Calculated properties

When a surface Rh atom (bonded to 9 Rh, and to 2 C of the adsorbate; 0.2 Å above the adsorbate-free surface's top heavy atom; one of 2 alike) beside reacted MgCp2 (split into C5H5Mg (on Rh) and C5H5 (on Rh)) on pristine Rh(111) (coverage 1.01 per nm²) is calculated with RPBE ΔSCF on r2SCAN+rVV10 geometries (remark: its lab check passed, but had no case like this; other products may be lower), the core-level Rh 3d5/2 binding energy (from the Fermi level, calibrated to one measured line) is 307.13 eV and the core-level Rh 3d5/2 binding-energy shift (relative to the substrate's own line) is -0.09 eV.